Formula  Case  Theory  Remark  Result
CH3CHCHC adsorbed on Pt(111)  -  rev-vdW-DF2  -  net Bader charge on the adsorbate -0.10 e; work function change on adsorption (one adsorbate per 1.29 nm²) -0.64 eV; highest harmonic wavenumber of the adsorbate 3023 cm-1
HCOO on I/Mo(321) at an I precoverage of 5.4 atoms/nm²  1.11 nm² cell  rev-vdW-DF2  the layer rearranges into a higher form than its reference, and a lower one may exist  net Bader charge on the adsorbate -0.72 e; work function change on adsorption -0.17 eV; highest harmonic wavenumber of the adsorbate 2973 cm-1
Ru(EtCp)2 adsorbed on fluorinated anatase TiO2(101), with 5.2 terminal F and 5.2 bridging F per nm²  coverage 0.86 per nm², intact  r2SCAN+rVV10  the gap nearly closes, so it's sensitive to the cell and method  net Bader charge on the adsorbate 0.68 e; vacuum level shift on adsorption -2.36 eV; magnitude of the adsorbate's Hirshfeld spin moment 0.65 μB
MgCp2 adsorbed on bare Cu2O(111)  coverage 0.81 per nm², intact  r2SCAN+rVV10  partly dissociated, with a bond stretched by over 18%; a bond of the surface opens  net Bader charge on the adsorbate 0.56 e; vacuum level shift on adsorption -0.40 eV